Crystal, Symmetry, Theory, Remark, Result
CoCu, P63/mmc, MEAM (force field), -, elastic stiffness constant C44 51.15 GPa
C₂SiZr, No. 160, SevenNet-0 (machine-learned potential), doubtful: the cell is unstable against strain in DFT, elastic stiffness constant C44 35.31 GPa; Poisson's ratio (Voigt–Reuss–Hill average) 0.356; aggregate compressional wave velocity VP 7.486 km s⁻¹; transverse acoustic velocity vT in polycrystalline form 3.536 km s⁻¹; θD from the mean sound velocity 499.3 K
CrTiHfN3, I4mm, MACE-MPA-0 (machine-learned potential), -, elastic stiffness constant C44 68.90 GPa; Poisson's ratio (Voigt–Reuss–Hill average) 0.308; aggregate compressional wave velocity VP 6.389 km s⁻¹; transverse acoustic velocity vT in polycrystalline form 3.365 km s⁻¹; θD from the mean sound velocity 517.1 K
Ti2Rh3Co3, P-4m2, PET-OMat-S (machine-learned potential), -, elastic stiffness constant C44 136.2 GPa; Poisson's ratio (Voigt–Reuss–Hill average) 0.279
Hg2SSe, P3m1, SevenNet-l3i5 (machine-learned potential), -, elastic stiffness constant C44 10.90 GPa; Poisson's ratio (Voigt–Reuss–Hill average) 0.375; aggregate compressional wave velocity VP 2.895 km s⁻¹; transverse acoustic velocity vT in polycrystalline form 1.294 km s⁻¹; θD from the mean sound velocity 141.5 K
Cs₃K₃Se₄Zn, No. 186, PET-OMat-S (machine-learned potential), -, elastic stiffness constant C44 6.75 GPa; highest phonon frequency at q = 0 for the cell used in the calculation 161.7 cm-1; excess enthalpy over a mechanical mixture of P63mc K₆ZnSe₄ and P63mc Cs₆ZnSe₄ 16.71 meV/atom; Poisson's ratio (Voigt–Reuss–Hill average) 0.311; aggregate compressional wave velocity VP 2.626 km s⁻¹; transverse acoustic velocity vT in polycrystalline form 1.374 km s⁻¹
Ru₃Si₂VZr₃, No. 189, PET-MAD-S 1.6 (machine-learned potential), -, elastic stiffness constant C44 92.97 GPa; highest phonon frequency at q = 0 for the cell used in the calculation 365.9 cm-1
Ga₃O₆Sc, No. 146, SevenNet-l3i5 (machine-learned potential), -, elastic stiffness constant C44 64.83 GPa; highest phonon frequency at q = 0 for the cell used in the calculation 634.7 cm-1; Poisson's ratio (Voigt–Reuss–Hill average) 0.323; aggregate compressional wave velocity VP 7.129 km s⁻¹; transverse acoustic velocity vT in polycrystalline form 3.647 km s⁻¹; θD from the mean sound velocity 554.8 K
YBiAlGaO6, R3, MACE-MPA-0 (machine-learned potential), -, elastic stiffness constant C44 64.91 GPa; highest phonon frequency at q = 0 for the cell used in the calculation 666.1 cm-1; excess enthalpy over a mechanical mixture of R3 Bi₂AlGaO₆ and R3 Y₂AlGaO₆ 5.957 meV/atom
AgAuBi₂Sr₂, No. 187, PET-OMAD-S (machine-learned potential), -, elastic stiffness constant C44 19.72 GPa; Poisson's ratio (Voigt–Reuss–Hill average) 0.264; aggregate compressional wave velocity VP 2.928 km s⁻¹; transverse acoustic velocity vT in polycrystalline form 1.658 km s⁻¹; θD from the mean sound velocity 178.8 K
In2CS, R3m, PBEsol, doubtful, elastic stiffness constant C44 19.88 GPa; Poisson's ratio (Voigt–Reuss–Hill average) 0.323; aggregate compressional wave velocity VP 4.577 km s⁻¹; transverse acoustic velocity vT in polycrystalline form 2.343 km s⁻¹; θD from the mean sound velocity 285.4 K
Ge₂LaNbO₈, No. 119, LDA, -, elastic stiffness constant C44 54.03 GPa; highest phonon frequency at q = 0 for the cell used in the calculation 881.6 cm-1; Poisson's ratio (Voigt–Reuss–Hill average) 0.344; aggregate compressional wave velocity VP 6.971 km s⁻¹; transverse acoustic velocity vT in polycrystalline form 3.397 km s⁻¹; θD from the mean sound velocity 491.8 K
TaNbN2, P-6m2, SevenNet-l3i5 (machine-learned potential), -, elastic stiffness constant C44 182.2 GPa
Ag₃Sn₂Zr₃, No. 99, PET-OMat-S (machine-learned potential), -, elastic stiffness constant C44 44.57 GPa
ilmenite-type MgO₃Sn, -, MACE-MPA-0 (machine-learned potential), -, elastic stiffness constant C44 66.81 GPa
SrPbF4, R-3m, SevenNet-0 (machine-learned potential), -, elastic stiffness constant C44 29.54 GPa; Poisson's ratio (Voigt–Reuss–Hill average) 0.306; aggregate compressional wave velocity VP 4.075 km s⁻¹; transverse acoustic velocity vT in polycrystalline form 2.155 km s⁻¹; θD from the mean sound velocity 277.1 K
GeLuScTiO6, R3, MACE-MPA-0 (machine-learned potential), -, elastic stiffness constant C44 59.43 GPa; highest phonon frequency at q = 0 for the cell used in the calculation 635.0 cm-1; excess enthalpy over a mechanical mixture of R3 GeSc₂TiO₆ and R3 GeLu₂TiO₆ -10.04 meV/atom
CCdSiTe, No. 160, PET-OMat-S (machine-learned potential), -, elastic stiffness constant C44 9.10 GPa; Poisson's ratio (Voigt–Reuss–Hill average) 0.334; aggregate compressional wave velocity VP 3.610 km s⁻¹; transverse acoustic velocity vT in polycrystalline form 1.802 km s⁻¹; θD from the mean sound velocity 212.2 K
Co₄Fe₅Pd, No. 123, SevenNet-0 (machine-learned potential), doubtful: it relaxed to a cell whose proportions differ from the given one's by over 8%, elastic stiffness constant C44 72.36 GPa; Poisson's ratio (Voigt–Reuss–Hill average) 0.330
Al₅AsSb₄, No. 160, PET-OMat-S (machine-learned potential), -, elastic stiffness constant C44 25.92 GPa
CaCl₂, No. 164, PBE+D3(BJ), -, elastic stiffness constant C44 5.14 GPa; Poisson's ratio (Voigt–Reuss–Hill average) 0.268
CdCs₂F₄, No. 139, SevenNet-l3i5 (machine-learned potential), -, elastic stiffness constant C44 10.05 GPa; Poisson's ratio (Voigt–Reuss–Hill average) 0.307; aggregate compressional wave velocity VP 3.181 km s⁻¹; transverse acoustic velocity vT in polycrystalline form 1.679 km s⁻¹; θD from the mean sound velocity 198.7 K
HfZr2TiN4, R3m, MACE-MPA-0 (machine-learned potential), -, elastic stiffness constant C44 147.1 GPa; Poisson's ratio (Voigt–Reuss–Hill average) 0.281
AlAs₅Ga₂In₂, No. 160, PET-OMAD-S (machine-learned potential), -, "elastic stiffness constant C44 26.06 GPa; Poisson's ratio (Voigt–Reuss–Hill average) 0.281; hardness (Vickers, empirical estimate) 4.558 GPa; aggregate compressional wave velocity VP 4.401 km s⁻¹; transverse acoustic velocity vT in polycrystalline form 2.427 km s⁻¹; θD from the mean sound velocity 275.5 K"
Al₃Ga₄P₇, No. 160, PET-OMAD-S (machine-learned potential), -, "elastic stiffness constant C44 38.34 GPa; Poisson's ratio (Voigt–Reuss–Hill average) 0.269; hardness (Vickers, empirical estimate) 6.631 GPa"
Cd₂HgSeTe₂, No. 156, PBEsol, doubtful, elastic stiffness constant C44 12.18 GPa; Poisson's ratio (Voigt–Reuss–Hill average) 0.365; aggregate compressional wave velocity VP 3.086 km s⁻¹; transverse acoustic velocity vT in polycrystalline form 1.421 km s⁻¹; θD from the mean sound velocity 149.6 K
C₂ScTa, No. 166, PET-OMAD-S (machine-learned potential), -, elastic stiffness constant C44 179.9 GPa; Poisson's ratio (Voigt–Reuss–Hill average) 0.200; aggregate compressional wave velocity VP 7.052 km s⁻¹; transverse acoustic velocity vT in polycrystalline form 4.320 km s⁻¹; θD from the mean sound velocity 630.1 K
C₂SiW, No. 156, PET-OMat-S (machine-learned potential), -, elastic stiffness constant C44 63.91 GPa
Al₂CoNi₂Ti, No. 156, SevenNet-0 (machine-learned potential), -, elastic stiffness constant C44 34.93 GPa
HfN₅Ti₄, No. 166, PET-MAD-S 1.6 (machine-learned potential), -, elastic stiffness constant C44 186.1 GPa; Poisson's ratio (Voigt–Reuss–Hill average) 0.247
Al₂N₄ScY, No. 166, MACE-MPA-0+D3(BJ) (machine-learned potential), -, elastic stiffness constant C44 134.6 GPa
CoAl3, R-3m, EAM (force field), -, elastic stiffness constant C44 41.15 GPa; Poisson's ratio (Voigt–Reuss–Hill average) 0.309; aggregate compressional wave velocity VP 5.503 km s⁻¹; transverse acoustic velocity vT in polycrystalline form 2.890 km s⁻¹; θD from the mean sound velocity 398.6 K